First-principles data

SevenNet-0 (machine-learned potential) run on monoclinic Pb3SSeTe [#12] finished: Voigt–Reuss–Hill shear modulus = 18.94 GPa, VRH Young's modulus = 49.17 GPa, polycrystalline Poisson's ratio ν (Hill average) = 0.298, longitudinal sound speed in the polycrystalline material = 2.917 km/s, shear sound speed (polycrystalline) = 1.565 km/s, θD^el = 166.0 K
PET-OMat-S (machine-learned potential) run on monoclinic Co2Ag2Cu [#12] finished: Voigt–Reuss–Hill shear modulus = 34.57 GPa, VRH Young's modulus = 94.40 GPa, polycrystalline Poisson's ratio ν (Hill average) = 0.365, longitudinal sound speed in the polycrystalline material = 4.157 km/s, shear sound speed (polycrystalline) = 1.914 km/s, θD^el = 266.5 K
GFN1-xTB (tight binding) run on orthorhombic Ga5NP4 [#44] finished: Voigt–Reuss–Hill shear modulus = 39.86 GPa, VRH Young's modulus = 100.6 GPa, polycrystalline Poisson's ratio ν (Hill average) = 0.262, calculated Vickers hardness (empirical relation) = 6.019 GPa, longitudinal sound speed in the polycrystalline material = 5.601 km/s, shear sound speed (polycrystalline) = 3.179 km/s
PET-OMat-S (machine-learned potential) run on rhombohedral W7Ni6 [#166] finished: Voigt–Reuss–Hill shear modulus = 92.43 GPa, VRH Young's modulus = 247.5 GPa, elastic stiffness coefficient c11 = 396.3 GPa, elastic stiffness coefficient c12 = 216.4 GPa, elastic stiffness coefficient c13 = 175.9 GPa, elastic stiffness coefficient c33 = 379.5 GPa
PET-MAD-S 1.6 (machine-learned potential) run on trigonal FrRb2Br3 [#164] finished: Voigt–Reuss–Hill shear modulus = 4.89 GPa, VRH Young's modulus = 12.76 GPa, elastic stiffness coefficient c11 = 16.91 GPa, elastic stiffness coefficient c12 = 5.41 GPa, elastic stiffness coefficient c13 = 9.42 GPa, elastic stiffness coefficient c33 = 15.49 GPa
MACE-MPA-0 (machine-learned potential) run on Cs2Rb2TeSSe4 [Cm] finished: Voigt–Reuss–Hill shear modulus = 4.47 GPa, VRH Young's modulus = 11.82 GPa, highest zone-center phonon frequency of the computed cell = 328.7 1/cm, ΔE_mix vs. Cm Rb4TeSSe4 and Cm Cs4TeSSe4 = 3.580 meV atom⁻¹, polycrystalline Poisson's ratio ν (Hill average) = 0.322, longitudinal sound speed in the polycrystalline material = 2.113 km/s
MACE-MPA-0 (machine-learned potential) run on tetragonal FeNi2 [#141] finished: Voigt–Reuss–Hill shear modulus = 93.09 GPa, VRH Young's modulus = 240.8 GPa, elastic stiffness coefficient c11 = 278.3 GPa, elastic stiffness coefficient c12 = 157.9 GPa, elastic stiffness coefficient c13 = 151.6 GPa, elastic stiffness coefficient c33 = 268.4 GPa
MACE-MPA-0 (machine-learned potential) run on hexagonal CaMg6Y2 [#191] finished: Voigt–Reuss–Hill shear modulus = 22.32 GPa, VRH Young's modulus = 54.52 GPa, elastic stiffness coefficient c11 = 76.14 GPa, elastic stiffness coefficient c12 = 23.29 GPa, elastic stiffness coefficient c13 = 15.96 GPa, elastic stiffness coefficient c33 = 43.86 GPa